First-principles data

When LaFeC2 (#76) is calculated with r2SCAN meta-GGA, the mean Bader charge (La) is 1.63 e, the mean Bader charge (Fe) is 0.39 e and the mean Bader charge (C) is -1.01 e.
We ran r2SCAN meta-GGA on Sc4GeAsSe2 (#10) and found that its mean Bader charge (Sc) is 1.64 e, its mean Bader charge (Ge) is -1.90 e, its mean Bader charge (As) is -1.79 e and its mean Bader charge (Se) is -1.43 e.
When AcNiZn2 (#63) is calculated with r2SCAN meta-GGA, the mean Bader charge (Ac) is 1.43 e, the mean Bader charge (Ni) is -0.74 e and the mean Bader charge (Zn) is -0.35 e.
We ran r2SCAN meta-GGA on Sc2ZnGa8 (P4/mmm) and found that its mean Bader charge (Sc) is 1.43 e, its mean Bader charge (Zn) is -0.06 e and its mean Bader charge (Ga) is -0.35 e.
We ran r²SCAN+rVV10 on Mg2Te3 (#15) and found that its mean Bader charge (Mg) is 1.62 e and its mean Bader charge (Te) is -1.08 e.
When Y5AgS4 (#12) is calculated with r2SCAN meta-GGA, the mean Bader charge (Ag) is -1.90 e, the mean Bader charge (Y) is 1.73 e and the mean Bader charge (S) is -1.69 e.
When Y5Te5S2 (C2/m) is calculated with r²SCAN+rVV10, the mean Bader charge (Y) is 1.87 e, the mean Bader charge (Te) is -1.30 e and the mean Bader charge (S) is -1.41 e.
When CoRhAsO6 (#163) is calculated with r²SCAN+U, the mean Bader charge (Co) is 1.56 e, the mean Bader charge (Rh) is 1.75 e, the mean Bader charge (As) is 2.84 e and the mean Bader charge (O) is -1.03 e.